Calculated properties

1. Ba₃VMnO₈ in R3m: PBEsol average electron effective mass 1.87 mₑ
2. cubic PbZrO₃: LAK average electron effective mass 0.30 mₑ
3. Sn₃GeSi₂N₈ in C2, +1.6% uniaxial strain along [010]: WC average electron effective mass 0.19 mₑ
4. Nb2O5 in Pmm2, +4.5% biaxial strain in the (001) plane: PBE average electron effective mass 0.54 mₑ; vs experimental value: Nb2O5 (α): electron mass 4 m_e (oxygen-deficient, n-type, Seebeck effect)
5. Al₄TeSe₂S in P3m1: PBE+D3(BJ) average electron effective mass 0.46 mₑ
6. W₃MoS₄Se₄ in Pm, -0.75% uniaxial strain along [010]: r²SCAN+rVV10 (remark: doubtful) average electron effective mass 0.60 mₑ
7. BiPN2Cl4 in Cm: PBE+D3(BJ) (remark: doubtful) average electron effective mass 1.72 mₑ
8. TiO2 in Pnma, +0.75% shear strain between [100] and [010]: PBEsol+U (remark: doubtful: the result may have an error that comes from the set-up or the analysis) average electron effective mass 2.41 mₑ; vs experimental value: unstrained TiO2 (anatase, I41/amd): electron mass 1 m_e (single crystal)